| crystal | space group | functional | formation energy from the elements [eV atom⁻¹] |
|---|---|---|---|
| Mn2TiWO6 | P21/c | r²SCAN+U | -2.37 |